Simulation summary

An O atom (bonded to 1 In, 1 Ga and 1 Zn; 3.54 Å from the defect) at interstitial H (charge -1; as H on metal; nearest metals Zn at 1.6 Å, In at 1.8 Å, Zn at 3.0 Å, Ga at 3.2 Å and In at 3.3 Å) in InGaZnO4 (amorphous, quench rate = 270 K/ps) was studied in HSE06 on r2SCAN geometries (remark: such values missed their lab check; a learned potential made the glass; usually not the lowest form at this charge; includes a lasting rearrangement of the glass), where its ¹⁷O NMR quadrupolar coupling parameter C_Q equals 4.48 MHz. An In atom (bonded to 5 O and 1 H; to 5 O without the defect; 2.20 Å from the defect) at interstitial H (charge -1; as H on metal; nearest metals In at 1.8 Å, In at 2.2 Å, In at 2.5 Å, In at 3.0 Å and In at 3.2 Å) in amorphous In-Ga oxide (In:Ga = 2:1) was studied in r²SCAN (remark: such values missed their lab check, which had only other elements; a learned potential made the glass; usually not the lowest form at this charge; includes a lasting rearrangement of the glass), where its quadrupole coupling constant C_Q of ¹¹⁵In equals 139 MHz and its asymmetry parameter of the nuclear quadrupole interaction equals 0.45. Within HSE06 ΔSCF, an O atom (bonded to 3 Zn at 1.92 to 2.22 Å and 1 Hf at 2.17 Å; 3.3 Å from the defect's centre; 1.2 Å into the amorphous InGaZn4O7 from the interface) at an O vacancy with added 2 H (charge +2; 0.1 Å into the amorphous InGaZn4O7 from the interface) in a stack of amorphous InGaZn4O7 with an amorphous HfO2 overlayer (remark: atoms' shifts narrowly missed their lab check; one small model of the interface; includes a wider rearrangement of the stack) is found to have an O 1s binding energy shift with respect to the same atom without the defect of 0.37 eV. Within non-spin-polarized r2SCAN+rVV10//rev-vdW-DF2 in VASP, the reaction MoF3* → MoF2* + F* on Mo(110) (remark: the same calculation in rev-vdW-DF2 missed its lab check; these minima needn't be the lowest) is found to have a forward activation energy from the local minimum immediately preceding the transition state of 0.026 eV and a reverse activation energy relative to the adjacent product-side local minimum of 0.847 eV. Within LDA + Landauer transport, the fcc Ir Σ7(321)[-111] symmetric tilt GB with Mn solute (sitting substitutionally on Ir positions, solute excess counted as 1.21 solute atoms per nm²) (remark: the same calculation in r2SCAN missed its lab check on pure metals' clean boundaries; what a magnetic solute adds depends strongly on the functional; may not be converged) is found to have a spin-up RA product of 1.47 fΩ m² and an AR_↓ of 1.50 fΩ m². A surface Hf atom (bonded to 7 O, and to F of the adsorbate; 4.4 Å below the adsorbate-free surface's top heavy atom; one of 2 alike) beside reacted XeF2 (split into Xe (with no bond to the surface) and 2 × F (on Hf)) on non-crystalline HfO2 carrying 6.7 OH per nm² of surface (coverage 0.84 × 10¹⁴ cm⁻²) was studied in r2SCAN+rVV10 (remark: one small patch, and a learned potential made the glass; other products may be lower), where its shortest Hf–O bond length equals 1.99 Å, its length of the longest hafnium–oxygen bond equals 2.29 Å and its length of the Hf-F bond to the adsorbed species equals 2.28 Å. polar orthorhombic (Pca21) ZrO2 with Ti on 6.25% of the cation sites ((111) film at -2% biaxial strain, one quasi-random Zr30Ti2O64 cell, uniform polarization reversal with oxygen crossing the cation planes, through Pbcm) was studied in r²SCAN (remark: the same calculation in r2SCAN+rVV10 missed its lab check; real films switch at far lower fields), where its intrinsic coercive field for forward switching, from the steepest slope of the energy path equals 12.9 MV/cm and its intrinsic coercive field from the maximum slope of the switching path, backward equals 12.5 MV/cm. As-site F in cubic BAs (space group F-43m) (+1 charge state, 1 unpaired spin, F displaced from the lattice site on relaxation, without phonon-carrier scattering) was studied in r2SCAN + T-matrix and Boltzmann transport (remark: this method missed its lab check on dopants that give free carriers; leaves out scattering by the defect's spin or reorientation; rough, as it's largely extrapolated to long waves), where its lattice part of the thermal conductivity at 300 K with 1 × 10²¹ defects per cm³ equals 30.3 W m-1 K-1. the reaction HCl* + O* → OH* + Cl* on Si-terminated TaSi2(10-12) was studied in optB88-vdW//rev-vdW-DF2 (remark: not checked against measurements; the surface itself rearranges), where its ΔE_rxn (species adsorbed separately) equals -0.59 eV. gaseous TeHPh (name: hydrido(phenyl)tellurium) was studied in r2SCAN-D4//ωB97X-D3(BJ) (remark: not checked against measurements), where its vertical IE equals 8.18 eV and its IP_ad equals 7.66 eV. Within LAK ΔSCF on r2SCAN geometries, an O atom (neighbours Ga at 1.83 Å (which has 4 O), Ga at 1.92 Å (6 O), Ga at 1.97 Å (5 O); 2.5 Å from the defect) at interstitial H (charge -1; as H on metal; nearest metals Ga at 1.6 Å, Ga at 2.0 Å, Ga at 2.7 Å, Ga at 2.8 Å and Ga at 3.2 Å) in amorphous Ga2O3 (a-Ga2O3) (remark: not checked against measurements; a learned potential made the glass; usually not the lowest form at this charge; without the cell's charged background, about 0.2 eV higher per unit of positive charge) is found to have an O 1s core-level binding energy shift relative to the O average in the defect-free film of -0.13 eV. The reaction Ru(EtCp)2 → Ru(EtCp)* + EtCp* (Ru(EtCp)2 = bis(ethylcyclopentadienyl)ruthenium) on bare Cu(111) slab (A = 0.88 nm² per cell) was studied in r2SCAN+rVV10 (remark: this method missed its lab check on barriers; from a constrained structure, not a true saddle), where its activation barrier from the adsorbed state equals 0.98 eV and its ETS − E(separated reactants) equals -0.13 eV.